Calculated properties

When Fm-3m SrF2(111) on Fm-3m SrO(100) is calculated with r2SCAN+rVV10 with HSE06 band edges, the valence offset (film less substrate) is -3.92 eV and the conduction offset (film less substrate) is 0.374 eV.